Computed values

Compound & Space group & System & Functional & Result & observed \\
\hline
ordered W0.75Mo0.25N & Pmm2 & +0.8% biaxial strain in the (100) plane & DFT (PBE) & lattice constant a 2.857 Å; lattice constant b 5.839 Å; lattice constant c 5.015 Å; density 13.96 g/cm³; mean distance to the nearest neighbour 2.187 Å; shortest distance from W to its first shell of neighbours 2.157 Å & - \\
LiCdCoF6 & C2/c & - & PBE+U & lattice constant a 5.106 Å; lattice constant b 9.045 Å; lattice constant c 9.727 Å; β of the conventional cell 90.20 ° & - \\
Sc3FeSi3 & Pnma & - & DFT (PBE) & lattice constant a 11.64 Å; lattice constant b 3.995 Å; lattice constant c 10.01 Å & - \\
MoReS2Te2 & P3m1 & - & PBE+D3(BJ) & lattice constant a 3.285 Å; lattice constant c 12.86 Å; density 8.311 g/cm³; mean distance to the nearest neighbour 2.506 Å & - \\
hafnium trichloride (HfCl3) & P6_3/mcm & at 2 GPa & r2SCAN+D3(BJ) & lattice constant a 6.072 Å; lattice constant c 5.845 Å; density 5.070 g/cm³; mean distance to the nearest neighbour 2.498 Å; shortest distance from Cl to its first shell of neighbours 2.498 Å; longest distance from Cl to its first shell of neighbours 2.498 Å & - \\
SrCo3Sn4O12 & Im-3 & - & PBE+U & lattice constant a 7.841 Å & - \\
Gd3ReC7 & Cmcm & - & PBE+U & lattice constant a 3.662 Å; lattice constant b 13.17 Å; lattice constant c 11.81 Å & - \\
3R-niobium disulfide & R3m & - & PBE+D3(BJ) & lattice constant a 3.300 Å; lattice constant c 17.66 Å; density 4.697 g/cm³; mean distance to the nearest neighbour 2.465 Å & a = 3.33, c = 17.81 Å (rhombohedral), density = 4.4 g/cm³ (rhombohedral, 298 K) \\
Pd & Fm-3m & - & DFT (PBEsol) & lattice constant a 3.873 Å; density 12.16 g/cm³; mean distance to the nearest neighbour 2.739 Å & a = 3.882 Å (fcc, 293 K), density = 12.02 g/cm³ (at STP) \\
manganese nickel nitride (Mn3NiN) & P-4m2 & +2.4% biaxial strain in the (001) plane & DFT (PBEsol) & lattice constant a 3.840 Å; lattice constant c 3.678 Å; density 7.274 g/cm³; mean distance to the nearest neighbour 2.023 Å; shortest distance from Mn to its first shell of neighbours 1.839 Å; longest distance from Mn to its first shell of neighbours 1.923 Å & - \\
ordered In0.75Ga0.25Se & I-42m & +0.75% uniaxial strain along [001] & r2SCAN meta-GGA & lattice constant a 8.116 Å; lattice constant c 6.641 Å; density 5.544 g/cm³; mean distance to the nearest neighbour 2.684 Å; shortest distance from Ga to its first shell of neighbours 2.442 Å; longest distance from Ga to its first shell of neighbours 2.442 Å & - \\
ordered CdSe0.4Te0.6 & I-4m2 & at 3 GPa & DFT (PBE) & lattice constant a 4.481 Å; lattice constant c 31.29 Å; density 5.829 g/cm³; mean distance to the nearest neighbour 2.721 Å; shortest distance from Cd to its first shell of neighbours 2.652 Å; longest distance from Cd to its first shell of neighbours 2.790 Å & - \\